Calculations on Bi_Ge in GeSi4C [No. 156] (1 out of 4) with PET-OMAD-S (machine-learned potential) yield a substitutional energy of 2.28 eV.
With PBE+D3(BJ), we obtain for Te_Se (site 2 of 3) in Ga4Se3S [No. 156] (1 out of 12) a substitutional energy of 0.71 eV.
With PBEsol, we obtain for Al_Si in zincblende SiGe (1 out of 16) a substitutional energy of 0.35 eV.
With WC, we obtain for Ag_Sr in cubic strontium difluoride [No. 225] (1 out of 8) (remark: doubtful: it includes the strain energy of another functional's geometry) a substitutional energy of 9.36 eV.
With LDA, we obtain for Te_As in Be2K2AsP [No. 187] (1 out of 4) (remark: doubtful: it includes the strain energy of another functional's geometry) a substitutional energy of 0.69 eV.
Calculations on Bi_Cd (site 2 of 3) in ZnCd5Se6 [No. 146] (1 out of 10) with PBE (remark: doubtful: it includes the strain energy of another functional's geometry) yield a substitutional energy of 1.84 eV.
Calculations on Ge_P in Al2NP [No. 156] (1 out of 9) with PBEsol yield a substitutional energy of 2.06 eV.
With PET-MAD-S 1.6 (machine-learned potential), we obtain for Bi substituting for Te in NbReS3Te [P3m1] (1 in 4) (remark: doubtful: it includes the strain energy of another functional's geometry) a substitutional energy of 0.06 eV.
With PBEsol, we obtain for In_Hg (next to 3 Sb) in BiHg2K2Sb [No. 187] (1 out of 8) a substitutional energy of 0.57 eV.
Calculations on I substituting for S (site 1 of 3) in Pt4S3Se5 [P3m1] (1 in 9) with r2SCAN+D3(BJ) yield a substitutional energy of 1.00 eV.
Calculations on Hg substituting for Ag in rock-salt AgBr [Fm-3m] (1 in 16) with PBEsol yield a substitutional energy of 0.40 eV.
With LDA, we obtain for Cl_Te (site 2 of 2) in mitrofanovite Pt3Te4 [No. 166] (1 out of 16) (remark: doubtful: it includes the strain energy of another functional's geometry) a substitutional energy of 0.03 eV.